DFT results

zinc-blende gallium phosphide, H<sub>i</sub>-V<sub>Ga</sub> associate, lowest formation energy configuration for each q
functional: HSE06
remark: not checked against measurements
formation energy change ΔE<sub>form</sub> of the defect in charge state 0 for a -1.5% hydrostatic change in cell volume: -30 meV
formation energy change ΔE<sub>form</sub> of the defect in charge state 0 for a +1.5% hydrostatic change in cell volume: 12 meV
change in defect formation energy at -2% biaxial strain in the (001) plane, most favorable orientation, charge state 0: -111 meV
change in defect formation energy at +2% biaxial strain in the (001) plane, most favorable orientation, charge state 0: -45 meV
change in defect formation energy at -1% strain under uniaxial stress along [110] for charge state 0, most favorable orientation: -35 meV
change in defect formation energy at +1% strain under uniaxial stress along [110] for charge state 0, most favorable orientation: -16 meV

3-layer stack of WSi2N4 in AbBcBbA BcCaCcB CaAbAaC stacking, stacking sequence read from the bottom up, capital letters denote anions
functional: r²SCAN+rVV10
separation of the closest atomic planes of layers 1 and 2 (numbered bottom to top): 2.993 Å
separation of the closest atomic planes of layers 2 and 3 (numbered bottom to top): 2.993 Å

RuH<sub>2</sub>(PF<sub>3</sub>)<sub>2</sub>* dissociation to RuH(PF<sub>3</sub>)<sub>2</sub>* + H* at the (0001) surface of ruthenium
functional: RPBE//rev-vdW-DF2
remark: this method puts whole depositions too far uphill; a ligand is bound by another atom than usual; a bond is so stretched that an adsorbate may be little more than its pieces
energy of reaction with all species adsorbed separately: -0.06 eV

Ca-substituted polar orthorhombic ZrO<sub>2</sub> with Ca on 3.12% of cation sites and 1.56% of the O sites vacant to compensate it, fully relaxed (zero stress), one Zr<sub>31</sub>CaO<sub>63</sub> SQS realization, single ferroelectric domain, Voigt axes 1 ∥ long lattice vector and 3 ∥ P counted from fluorite
functional: r²SCAN+rVV10
clamped-ion piezoelectric coefficient e33: 0.61 C/m2
internal-strain part of the piezoelectric stress constant e33: -2.10 C/m2
clamped-ion elastic stiffness constant c33: 415 GPa